C4H7CuNO5 in P2_1/c was studied in r2SCAN+rVV10, where its hull distance equals 144 meV/atom, its cohesive energy per atom equals 4.59 eV per atom and its density ρ equals 2.18 g cm⁻³.

Cs3Y2I9 in P6_3/mmc was studied in r2SCAN+rVV10, where its Bader partial charge averaged over Cs sites equals 0.86 e, its Bader partial charge averaged over Y sites equals 1.94 e and its Bader partial charge averaged over I sites equals -0.72 e.

Within r2SCAN + SOC, Ca2Mn2C2N in C2/m is found to have a MAE/V of 0.95 MJ/m³ and a magneto-crystalline anisotropy energy E_MCA of 0.27 meV per magnetic atom.

Tl2CoF4 in C2/m was studied in r2SCAN+U, where its zz component of the Tl electric-field-gradient tensor in its principal axis system equals -2.70 ×10²¹ V/m², its electric field gradient asymmetry η at the thallium nucleus equals 0.27, its zz component of the Co electric-field-gradient tensor in its principal axis system equals 9.58 ×10²¹ V/m², its electric field gradient asymmetry η at the cobalt nucleus equals 0.16, its modulus of the cobalt nuclear quadrupole coupling e²Qq/h equals 97.3 MHz and its highest Co NQR frequency equals 20.8 MHz.

CsAcSnS4 in P21/m was studied in r2SCAN+rVV10, where its formation energy from the elements equals -1.54 eV per atom.

Mg2FeRuGe2 in Ibam was studied in r2SCAN (remark: metallic, and in good metals electrons carry most of the heat), where its K/G equals 1.93, its longitudinal acoustic velocity equals 5.28 km/s, its transverse elastic wave velocity v_t equals 2.92 km/s, its Debye-averaged speed of sound equals 3.25 km/s, its Debye temperature equals 379 K and its minimum phonon thermal conductivity equals 0.95 W/m-K.

Within r2SCAN+rVV10, Ca5MgTe6 in C2/m is found to have a K/G of 1.56, a longitudinal acoustic velocity of 4.24 km/s, a transverse elastic wave velocity v_t of 2.49 km/s, a Debye-averaged speed of sound of 2.76 km/s, a Debye temperature of 262 K and a minimum phonon thermal conductivity of 0.52 W/m-K.

Mg3Au4Ga2 in C2/m was studied in r2SCAN, where its ⟨V_Bader⟩(Mg) equals 5.9 Å³, its ⟨V_Bader⟩(Au) equals 27.9 Å³ and its ⟨V_Bader⟩(Ga) equals 16.6 Å³.